Computed values

Crystal	System	Functional	Remark	Ideal coercive field from the steepest point of the switching energy profile, forward [MV/cm]	Ideal coercive field from the steepest point of the switching energy profile, backward [MV/cm]
O-deficient orthorhombic Pca2_1 Hf$_{0.5}$Zr$_{0.5}$O$_2$ with uncompensated vacancies on 3.12% of the O sites	(111) film at 0% biaxial strain, one quasi-random Hf16Zr16O62 cell, uniform polarization reversal through the tetragonal structure	DFT-PBEsol	the same calculation in r2SCAN+rVV10 missed its lab check; real films switch at far lower fields	15.2	15.1
Pca2₁ Hf$_{0.5}$Zr$_{0.5}$O$_2$ with 12.5% Ti on the cation sites	(111) film at -2% biaxial strain, one quasi-random Hf14Zr14Ti4O64 cell, uniform polarization reversal through the tetragonal structure	DFT-r2SCAN	the same calculation in r2SCAN+rVV10 missed its lab check; the tetragonal structure is distorted; real films switch at far lower fields	8.2	9.8
polar Pca2₁ orthorhombic ZrO$_2$	(011) film at -1% biaxial strain, uniform polarization reversal with oxygen crossing the cation planes, through Pbcm	DFT-r2SCAN	the same calculation in r2SCAN+rVV10 missed its lab check; real films switch at far lower fields	14.8	14.8
polar orthorhombic (Pca21) Hf$_{0.75}$Zr$_{0.25}$O$_2$ with Ga on 6.25% of the cation sites and compensating vacancies on 1.56% of the O sites	stress-free, one quasi-random Hf23Zr7Ga2O63 cell, uniform polarization reversal with oxygen crossing the cation planes, through Pbcm	DFT (LDA)	the same calculation in r2SCAN+rVV10 missed its lab check; real films switch at far lower fields	17.4	16.7
polar orthorhombic (Pca21) HfO$_2$ with Er on 6.25% of the cation sites and compensating vacancies on 1.56% of the O sites	(111) film at +2% biaxial strain, one quasi-random Hf30Er2O63 cell, uniform polarization reversal through the tetragonal structure	DFT-PBEsol	the same calculation in r2SCAN+rVV10 missed its lab check; the tetragonal structure is distorted; real films switch at far lower fields	11.0	10.1
wurtzite-type GaN with calcium substituted on 16.7% and silicon on 16.7% of the cation sites	(0001) film at 0% biaxial strain, one quasi-random Ga32Ca8Si8N48 cell, uniform polarization reversal through the layered hexagonal structure	DFT-r2SCAN	the same calculation in r2SCAN+rVV10 missed its lab check; real films switch at far lower fields	43.6	48.2
Pca2₁ HfO$_2$ with La on 6.25% and Ta on 6.25% of the cation sites	(001) film at 0% biaxial strain, one quasi-random Hf28La2Ta2O64 cell, uniform polarization reversal with oxygen crossing the cation planes, through Pbcm	DFT-r2SCAN	the same calculation in r2SCAN+rVV10 missed its lab check; real films switch at far lower fields	18.3	17.7
polar orthorhombic (Pca21) Hf0.5Zr0.5O2 with Ta on 12.5% of the cation sites and N on 6.25% of the anion sites	stress-free, one quasi-random Hf14Zr14Ta4O60N4 cell, uniform polarization reversal with oxygen crossing the cation planes, through Pbcm	DFT-r2SCAN	the same calculation in r2SCAN+rVV10 missed its lab check; real films switch at far lower fields	15.9	16.0
La/H co-substituted polar orthorhombic HfO$_2$, La at 3.12% of the cation sublattice and H at 1.56% of the anion sublattice	stress-free, one quasi-random Hf31LaO63H cell, uniform polarization reversal with oxygen crossing the cation planes, through Pbcm	r2SCAN+rVV10	this method missed its lab check; real films switch at far lower fields	17.3	17.3
wurtzite-type GaN with zinc substituted on 4.17% and tin on 4.17% of the cation sites	stress-free, one quasi-random Ga44Zn2Sn2N48 cell, uniform polarization reversal through the layered hexagonal structure	r2SCAN+rVV10	this method missed its lab check; real films switch at far lower fields	38.3	38.2
polar orthorhombic (Pca21) HfO$_2$ with Gd on 6.25% of the cation sites and compensating vacancies on 1.56% of the O sites	(001) film at -1% biaxial strain, one quasi-random Hf30Gd2O63 cell, uniform polarization reversal with oxygen crossing the cation planes, through Pbcm	DFT (LDA)	the same calculation in r2SCAN+rVV10 missed its lab check; real films switch at far lower fields	20.2	19.9
Sc/H co-substituted polar orthorhombic HfO$_2$, Sc at 3.12% of the cation sublattice and H at 1.56% of the anion sublattice	stress-free, one quasi-random Hf31ScO63H cell, uniform polarization reversal through the tetragonal structure	DFT-r2SCAN	the same calculation in r2SCAN+rVV10 missed its lab check; real films switch at far lower fields	18.8	18.0
Pca2₁ ZrO$_2$ with La on 12.5% and Mo on 6.25% of the cation sites	stress-free, one quasi-random Zr26La4Mo2O64 cell, uniform polarization reversal with oxygen crossing the cation planes, through Pbcm	r2SCAN+rVV10	this method missed its lab check; real films switch at far lower fields	14.2	18.5
Pca2₁ HfO$_2$ with Mg on 6.25% and W on 6.25% of the cation sites	stress-free, one quasi-random Hf28Mg2W2O64 cell, uniform polarization reversal through the tetragonal structure	DFT-PBEsol	the same calculation in r2SCAN+rVV10 missed its lab check; the tetragonal structure is distorted; real films switch at far lower fields	15.6	17.2
Pca2₁ Hf$_{0.5}$Zr$_{0.5}$O$_2$ with Y on 6.25% and Ta on 6.25% of the cation sites	(001) film at -2% biaxial strain, one quasi-random Hf14Zr14Y2Ta2O64 cell, uniform polarization reversal with oxygen crossing the cation planes, through Pbcm	DFT-PBEsol	the same calculation in r2SCAN+rVV10 missed its lab check; real films switch at far lower fields	19.3	19.7
polar orthorhombic (Pca21) ZrO2 with Sr on 6.25% of the cation sites and Nb on 12.5% of the cation sites	stress-free, one quasi-random Zr26Nb4Sr2O64 cell, uniform polarization reversal through the tetragonal structure	r2SCAN+rVV10	this method missed its lab check; the tetragonal structure is distorted; real films switch at far lower fields	7.2	11.3